- Li2PbO3 (Cmc21, #36): MACE-MPA-0 (machine-learned potential) B0 60 GPa
- Al2PAs (P3m1, #156): PET-OMAD-S (machine-learned potential) B0 74 GPa
- PtSi (P63/mmc, #194): PET-OMAD-S (machine-learned potential) B0 184 GPa
- TaWRh3Co3 (P-4m2): SevenNet-0 (machine-learned potential) B0 217 GPa
- ZrHfO4 (R-3m, #166): GGA-PBEsol B0 263 GPa
- WZ InP: AM05 B0 64 GPa [experimental value: InP (F-43m): bulk modulus = 72.5 GPa]
- ScAl3C3 (P63/mmc, #194): GGA-PBEsol B0 174 GPa
- Al8P2As3Sb3 (P3m1, #156): MACE-MPA-0 (machine-learned potential) B0 71 GPa